First-principles data

With r2SCAN, we obtain for Fe$_5$CuN$_4$ (space group P4/mmm) a largest atomic moment of 3.19 μB, a magnetisation of 0.19 T, a size of the spin polarisation at Fermi level of 38 % and a lead of parallel spins over the best other order of -24 meV per magnetic atom.
Calculations on Sc$_7$Si$_3$ (space group R$\bar{3}$) with r2SCAN (remark: the magnetic order is undecided) yield a largest atomic moment of 0.31 μB, a magnetisation of 0.00 T, a size of the spin polarisation at Fermi level of 0.00 % and a lead of parallel spins over the best other order of -1 meV per magnetic atom.
Calculations on VNb$_2$O$_5$ (space group P2$_1$) with r2SCAN+U yield a largest atomic moment of 2.08 μB, a magnetisation of 0.00 T and a lead of parallel spins over the best other order of -67 meV per magnetic atom.
With r2SCAN, we obtain for FeRuO4 (space group I41md) a largest atomic moment of 3.62 μB and a magnetisation of 0.00 T.
Calculations on IrYO$_4$ (space group Pca2$_1$) with r2SCAN yield a largest atomic moment of 0.57 μB, a magnetisation of 0.00 T and a lead of parallel spins over the best other order of -77.7 meV per magnetic atom.
With r2SCAN+U, we obtain for Ho2Cr2O7 (space group I41/a) (remark: 4f moments left out) a largest atomic moment of 1.76 μB, a magnetisation of 0.38 T and a lead of parallel spins over the best other order of 17 meV per magnetic atom.
Calculations on ScMnMg$_3$N$_4$ (space group I$\bar{4}$m2) with r2SCAN yield a largest atomic moment of 3.19 μB, a magnetisation of 0.00 T and a lead of parallel spins over the best other order of -1 meV per magnetic atom.
Calculations on La2CuMnO6 (space group P-1) with r2SCAN+U yield a largest atomic moment of 2.67 μB, a magnetisation of 0.00 T and a lead of parallel spins over the best other order of -6 meV per magnetic atom.
With r2SCAN, we obtain for TiNiSiO$_5$ (space group Pnma) a largest atomic moment of 1.65 μB, a magnetisation of 0.00 T and a lead of parallel spins over the best other order of -4 meV per magnetic atom.
With r2SCAN+U, we obtain for BaYNiO4 (space group P-1) (remark: the magnetic order is undecided) a largest atomic moment of 1.49 μB, a magnetisation of 0.13 T and a lead of parallel spins over the best other order of 0.0 meV per magnetic atom.
Calculations on IrAl$_2$O$_5$ (space group P$\bar{1}$) with r2SCAN yield a largest atomic moment of 0.40 μB, a magnetisation of 0.00 T and a lead of parallel spins over the best other order of -21 meV per magnetic atom.
Calculations on HfSc$_2$MnSe$_6$ (space group Fdd2) with r2SCAN+rVV10 yield a largest atomic moment of 4.36 μB, a magnetisation of 0.00 T and a lead of parallel spins over the best other order of -3 meV per magnetic atom.